{"compound": "In₂PAs", "space_group": "Cm", "system": "Fe at the In position (site 1 of 8), 1 in 16", "method": "r²SCAN+rVV10", "total magnetic moment per cell [μB]": 5, "largest local magnetic moment (spin contribution) [μB]": 3.603}
{"compound": "KNa₂SbCl₆", "space_group": "R3", "system": "neutral interstitial Cl, 30-atom cell", "method": "r2SCAN", "remark": "doubtful: the moment doesn't fit the electron count, so bands are partly filled on this k-mesh", "total magnetic moment per cell [μB]": 0.501, "largest local magnetic moment (spin contribution) [μB]": 0.102}
{"compound": "CsRbAgSb", "space_group": "P2₁/m", "system": "neutral Sb vacancy, 32-atom cell", "method": "vdW-DF2", "remark": "doubtful", "total magnetic moment per cell [μB]": 0.233, "largest local magnetic moment (spin contribution) [μB]": 0.008}
{"compound": "BaOsCoO₆", "space_group": "P312", "system": "neutral F interstitial, 27-atom cell", "method": "r²SCAN+rVV10", "total magnetic moment per cell [μB]": 2, "largest local magnetic moment (spin contribution) [μB]": 0.491}
{"compound": "TiIrCoSi", "space_group": "F4̄3m", "system": "Ge at the Si position, 1 in 8", "method": "r2SCAN", "remark": "not the ground state", "total magnetic moment per cell [μB]": 16, "largest local magnetic moment (spin contribution) [μB]": 1.660}
{"compound": "alpha-V₂O₅", "system": "Au at the vanadium position, 1 in 8", "method": "PBEsol", "total magnetic moment per cell [μB]": 2, "largest local magnetic moment (spin contribution) [μB]": 0.930}
{"compound": "Mg₂Cd₄HgSe₇", "space_group": "R3m", "system": "P at the Se position (site 3 of 7), 1 in 28", "method": "PBEsol", "remark": "doubtful: the moment doesn't fit the electron count, so bands are partly filled on this k-mesh", "total magnetic moment per cell [μB]": 0.555, "largest local magnetic moment (spin contribution) [μB]": 0.094}
{"compound": "Al5P4Sb", "space_group": "Cm", "system": "neutral Al vacancy (site 3 of 5), 50-atom cell", "method": "mBEEF", "total magnetic moment per cell [μB]": 0.995, "largest local magnetic moment (spin contribution) [μB]": 0.110}
{"compound": "Ca4IrO6", "space_group": "R-3c", "system": "Nb substituting for Ir, 1 in 4", "method": "r²SCAN+rVV10", "total magnetic moment per cell [μB]": 2, "largest local magnetic moment (spin contribution) [μB]": 0.504}
{"compound": "Ca4OCl6", "space_group": "P63mc", "system": "N substituting for O, 1 in 4", "method": "PBEsol", "total magnetic moment per cell [μB]": 1, "largest local magnetic moment (spin contribution) [μB]": 0.735}
{"compound": "CaIn₂TiO₆", "space_group": "R3", "system": "neutral antisite Ti on the In sublattice (site 1 of 2), 40-atom cell", "method": "PBEsol", "remark": "doubtful: the moment doesn't fit the electron count, so bands are partly filled on this k-mesh", "total magnetic moment per cell [μB]": 0.512, "largest local magnetic moment (spin contribution) [μB]": 0.065}
{"compound": "MnCrF₅", "space_group": "C2/c", "system": "Al at the Mn position, 1 in 4", "method": "r2SCAN", "total magnetic moment per cell [μB]": 28, "largest local magnetic moment (spin contribution) [μB]": 4.314}